Simulation summary

corundum (Al₂O₃), Cr atom occupying an Al lattice site, charge -2, spin 5/2, about C3 symmetry, nucleus: Al with 6 O at 1.83 to 1.99 Å, 3.24 Å from the atom with the most spin, mean of 3 alike; HSE06; ²⁷Al CQ -7.40 MHz; EFG asymmetry (Vxx − Vyy)/Vzz 0.16; net unpaired spin inside the atomic Voronoi polyhedron 0.003 electrons; l = 0 projected spin population in the atom's PAW sphere 0.001 electrons; integrated p spin density inside the atomic PAW sphere 0.001 electrons; atomic d spin population ρd (PAW sphere) 0.001 electrons
monolayer H-terminated Si(111) (one H per top Si atom) after uptake of a further 3.5 H atoms per nm², in-plane supercell area: 1.15 nm2; HSE06//r2SCAN+rVV10 (remark: a rebuilt layer, which a real surface needn't reach; r2SCAN+rVV10 missed its lab check on level shifts); vacuum-referenced VBM of the slab's upper half -5.20 eV; local LUMO energy in the slab's upper half (vacuum level as zero) -3.40 eV
Ir(111), with a quarter layer of O in fcc hollows (2×2), Cl atom (bonded to 3 Ir of the surface) of reacted SOCl2 (split into ClOS (on Ir and O) and Cl (on Ir)), coverage 0.98 per nm²; RPBE ΔSCF on r2SCAN+rVV10 geometries (remark: not checked against measurements; other products may be lower); ΔBE(Cl 2p3/2) vs. Cl bonded to S in SOCl₂(g) (adsorbate-free surface work function Φ added) -2.36 eV
V_O near the SiO₂/polar-face 4H-SiC interface (model 3), 3.2 Å from interface 1 on the amorphous SiO₂ side, Si-face (0001) 4H-SiC/SiO₂ interface, bonded to 2 Si atoms; r2SCAN (remark: one site in one model; a metastable level in HSE06; the same calculation in HSE06 missed its lab check); (+2/+1) charge transition level above the VBM of 4H-SiC 0.13 eV
fluorinated wurtzite ZnO(101̄0) with 11.9 F/nm², ligand transfer F* + MoO2Cl2 → Cl* + MoO2FCl, which hands Cl to a top Zn atom (originally bonded to 4 F and 1 O), in-plane supercell area: 1.34 nm2; ωB97M-V//r2SCAN+rVV10 (remark: not checked against measurements; other bonds change too; the surface is metastable, as it has a lower form); adsorption energy before reaction (negative if bound) -0.88 eV; E_rxn, isolated reactants to isolated products -0.50 eV; energy change from the separated reactants to the products as adsorbed, desorption not included -0.53 eV
H₃PO₄-assisted hydrolysis of the Si–Ge bond in the SiGe cluster model Si(GeH₃)₃-GeH₃ in aqueous solution, reactants plus 3 explicit H2O, etchant conc. 1 M, direct non-adduct route; r2SCAN-D4/SMD//B3LYP-D4 (remark: this method missed its lab check; the change with temperature is unreliable; rough, as its top isn't a saddle; ωB97M-V's barriers for Ge and SiGe are far above those from measured etch rates); log10 of the pseudo-first-order Eyring rate constant per bond in s⁻¹ at 80 °C and 1 mol/L etchant -10.1; log10 of the pseudo-first-order Eyring rate constant per bond in s⁻¹ at 160 °C and 1 mol/L etchant -7.7
In3AlAs4 in P-43m, Ag on Al's site, an ordered alloy; HSE06; max. stable charge state q 0.00 e; minimum stable charge q_min -2 e
amorphous In-Ga-O with In:Ga = 1:1, O atom (neighbours Ga at 1.83 Å (which has 4 O), Ga at 1.90 Å (4 O), In at 2.13 Å (6 O)), defect-free, melt-quenched sample 6, broadened by 1 eV, energy scale aligned to the experimental peak of ZnO; r2SCAN with half a core hole (remark: such values missed their lab check; a learned potential made the glass); E_onset (O K-edge, σ = 0.25 Mb) 532.02 eV; intensity-weighted mean energy of the O K-edge absorption (528–548 eV) 539.13 eV; photon energy of the 1st of 2 absorption maxima at the oxygen K edge 538.7 eV; O K-edge absorption peak energy (2nd of 2 peaks) 543.3 eV
gas-phase oxidative addition of HF to Rh(acac) to give RhH(acac)F, acac: acetylacetonate; r2SCAN-D4//ωB97X-D3(BJ) (remark: the same calculation in ωB97M-V missed its lab check on activation energies; a ground state's spin is unsure); activation enthalpy ΔH‡ at 298 K for the triplet pathway from isolated reactants 3.9 kJ mol⁻¹
transition structure for RuH(CH₂CHCH₂)₂(OH) formation from Ru(CH₂CHCH₂)₂ and H₂O by gas-phase oxidative addition, singlet PES; ωB97X-D3(BJ); bond-breaking O···H distance 1.50 Å; MBO of the breaking O–H bond 0.30; r(Ru–O) for the bond being formed 2.11 Å; Mayer bond order of the forming Ru-O bond 0.54; r(Ru–H) for the bond being formed 1.56 Å; Mayer bond order of the forming Ru-H bond 0.63
HfSiO₄ in I4₁/amd, vanadium atom occupying a Hf lattice site, net spin moment: 0 μB for charge +1, 1 μB for charge 0; DD-r2SCAN; configuration coordinate displacement ΔQ for the +1/0 transition 1.78 amu^½ Å; ΔR_max between charge states +1 and 0 0.11 Å
H_i in amorphous In₂O₃, 180-atom model no. 3, EF = E_CBM, chemical potential from ½H₂; HISS (remark: a learned potential made the glass; the activation energy is too high, to judge by measurements); E_form,min + E_mig (long-range), charge +1 0.04 eV
amorphous In-Zn-O with In:Zn = 1:2, O atom (bonded to 1 In and 3 Zn; 3.42 Å from the defect) at an O vacancy with two H 4.1 and 4.2 Å away (charge 0; as two H on metals; the missing O was bonded to 4 In; the metals nearest to the vacant site are In at 2.3 Å, In at 2.6 Å, In at 2.6 Å, In at 2.8 Å and Zn at 3.0 Å); r2SCAN (remark: such values missed their lab check; a learned potential made the glass); ¹⁷O C_Q 1.76 MHz; electric-field-gradient (EFG) asymmetry η 0.59
pre-reaction complex of the gas-phase abstraction Sc(N(CH₃)₂)3 + O → Sc(CH₃NCH₂)(N(CH₃)₂)2 + OH, triplet spin state; ωB97X-D3(BJ); ΔS(298 K, 1 bar) relative to separated reactants -108.2 J/(mol K); Sc···O separation in the additional bonding contact between the reactants 1.99 Å; bond order (Mayer) of the additional Sc···O bonding interaction between the reactants 0.90; sum of Hirshfeld atomic charges Σq over the fragment from reactant 1 0.35 e; α minus β electron population on the first reactant's atoms 1.07
diffusion of Zr along the Cu(111)–TaN(0001) coincidence boundary, with Ta-terminated WC-type TaN, 4:3 coincidence cell, rotation angle 30°, TaN strained by -0.6% and -0.6%; PBEsol (remark: the same calculation in r2SCAN missed its lab check; an idealized interface); ΔE_seg (reference: most stable solute site in bulk Cu, negative = segregation favored) -0.19 eV
reaction Al(CH3)2(Cp)* → Al(CH3)2* + (Cp)* on Al-terminated θ-CuAl2(001); r2SCAN+rVV10//rev-vdW-DF2 (remark: the same calculation in rev-vdW-DF2 missed its lab check; an adsorbate's ring lies on the surface, and has nearly left its metal; DFT didn't follow the whole path); activation energy from the adsorbed reactant 0.27 eV
clean anatase TiO₂(101) surface, ordered monolayer of the phosphonic acid C7H9O3P (R-PO(OH)2 → RPO3H* + H*, R = benzyl, H* on a surface anion), 2-molecule cell, 3.45 molecules/nm²; optB88-vdW on rev-vdW-DF2 geometries (remark: not checked against measurements); energy change per molecule on reaction of the gas with the uncoated surface (negative if energy is released) -2.76 eV
[Hg(C₂H₄NO₂)(OH)(H₂O)] in aqueous solution, distorted seesaw, singlet, ligand bound by 1 amine N and 1 carboxyl O; ligand, in any protonation state: glycinate; B3LYP-D4/C-PCM with no outer waters; d(Hg–N_amine) 2.129 Å; Hg-O(carboxy) bond length 2.595 Å; Hg–O(hydroxo) bond length 2.020 Å; Hg–OH₂ distance 2.759 Å
the reaction Hf(CH3O)(MeCp)2(NH2)* → Hf(CH3O)(MeCp)2* + NH2* on Hf/N-terminated HfN(100); RPBE//rev-vdW-DF2; activation energy from the adsorbed reactant 0.83 eV
HfZrO₄ in Pc, Hf monovacancy neighboring a W atom occupying a Hf lattice site, polar orthorhombic phase, Hf and Zr in alternate (001) planes, charge -3, spin 1/2, about C1 symmetry, nucleus: O with 1 W at 1.82 Å and 1 Zr at 2.13 Å, 1.82 Å from the atom with the most spin; r2SCAN on HSE06 geometries; ¹⁷O CQ 3.03 MHz; net unpaired spin inside the atomic Voronoi polyhedron 0.064 electrons
initially bare 4H-SiC(112̄0) slab + 14.9 O nm⁻², reaction 1/2 O2(g) → O(surface), in-plane supercell area: 1.07 nm2; HSE06//r2SCAN+rVV10 (remark: r2SCAN+rVV10 missed its lab check on metals; a lower structure may exist; a rebuilt layer, which a real surface needn't reach); mean reaction energy between zero coverage and this coverage -3.80 eV; average reaction energy from 7.5 per nm² to this coverage -3.33 eV
bare surface of noncrystalline InGaZnO₄, etch step (*Br)(*OH)GaBr2 → the surface without it + GaBr3(g) (GaBr3 leaving; once the site has reacted with 3 HBr), central Ga with r(Ga–O) = 1.93 Å and r(Ga–Br) = 2.28, 2.28, 2.39 Å before reaction, scissile bond 1.93 Å, A_cell = 1.16 nm²; RPBE//r2SCAN+rVV10 (remark: not checked against measurements; one patch of a glass that a learned potential made); reaction energy for infinitely separated products 0.69 eV; desorption energy of the gas-phase product 0.73 eV
cubic ZnSe, H at an interstitial site neighboring an Al atom occupying a Zn lattice site, charge 0, C3v symmetry, local vibrational mode: the 3rd highest of 3, 2-fold degenerate; PBEsol at r2SCAN's lattice; harmonic wavenumber for a supercell of 64 lattice sites with single-k-point sampling 340 cm⁻¹
amorphous In-Ga-Zn-O (In:Ga:Zn = 3:1:1), Ga atom (bonded to 4 O; 3.13 Å from the defect) at interstitial H (charge -1; as a hydroxyl; nearest metals Ga at 2.4 Å, Zn at 2.5 Å, In at 2.6 Å, In at 2.8 Å and In at 2.9 Å); r2SCAN (remark: such values missed their lab check; a learned potential made the glass; it may ionize in a larger cell; metals trap two of the electrons, and in HSE06 such forms are almost never as stable as charge +1; includes a lasting rearrangement of the glass); nuclear quadrupole coupling constant C_Q of ⁷¹Ga -12.4 MHz; electric-field-gradient (EFG) asymmetry η 0.56
reaction of adsorbed Ta(NH₂)I₃ with adsorbed H to form adsorbed Ta(NH₂)I₂ and HI on the N-terminated (101̄1) surface of ε-TaN; RPBE//rev-vdW-DF2 (remark: this method puts whole depositions too far uphill); reaction energy with each species adsorbed separately 1.67 eV
an intermediate of the gas-phase ligand exchange MgCp2 + Al(CH3)3 → Mg(CH3)Cp + Al(CH3)2Cp, singlet, with both the old and the new bonds; r2SCAN-D4//ωB97X-D3(BJ) (remark: not checked against measurements); ΔH_298 with respect to the isolated reactants -40.6 kJ mol⁻¹
H-terminated In₀.₅Ga₀.₅P(001) with 2×2 periodicity, band of the P-Zn stretch of Zn bonded to C and P (mixed with the motion of the slab's own bonds; one mode per cell) at the reacting site after the step Zn(CH3)2(g) + H* → ZnCH3* + CH4(g) (at a surface P atom; with one H on each dimer), slab model with a cell area of 1.3 nm²; PBEsol (remark: not checked against measurements; the product may have lower forms); IR intensity per cell with the field normal to the surface 2.2 km/mol
dissociation of adsorbed SiH₃CH₃ into adsorbed CH₃ and SiH₃ on the Co/Si-terminated CoSi(100) surface bearing 8.5 Cl atoms per nm², periodic surface cell of 1.17 square nanometres; rev-vdW-DF2 (remark: this method missed its lab check on clean surfaces' barriers; the saddle has no imaginary mode on a rigid slab; the layer rearranges into a higher form than its reference, and a lower one may exist); transition-state level on the energy profile, with the gas-phase reactant as zero 2.47 eV
GaP(001) in its 2×4 mixed-dimer structure, otherwise bare, reaction AsH3(g) + Cl* → AsH2* + HCl(g) (exchange with a surface group; the molecule's H atom bonds to the surface group's Cl atom, and the rest of the molecule stays on the surface) at a surface Ga atom, with H bound to one P next to the site, in a cell of 2.36 nm²; HSE06-D3(BJ)//r2SCAN+rVV10 (remark: not checked against measurements); E(separated products) − E(separated reactants) 0.47 eV; net energy change for adsorption plus surface reaction, starting from separated reactants and excluding product desorption 0.09 eV; desorption energy E_des of the gaseous product 0.38 eV
NiAl in Pm3̄m, vacancy-mediated migration of Be, substitutional on the Al site, paired with V_Al; r2SCAN (remark: not checked against measurements; in the lowest pair an atom of Ni has filled the Al vacancy and left its own site empty); Eb(solute–vacancy), with Eb > 0 for attraction 0.01 eV
bare GaN(10-10), ordered monolayer of the sulfonic acid C8H18O3S (R-SO3H → RSO3* + H*, R = octyl, H* on a surface anion); optB88-vdW on rev-vdW-DF2 geometries (remark: this kind of calculation missed its lab check); molecular areal density of lowest energy per molecule (candidates 2.43, 3.04 and 4.06) 3.04 molecules/nm²
the reaction SiCl2I* → SiCl2* + I* on Mo/Si-terminated tetragonal MoSi2(110); optB88-vdW//rev-vdW-DF2 (remark: not checked against measurements); reaction energy with each species adsorbed separately -0.03 eV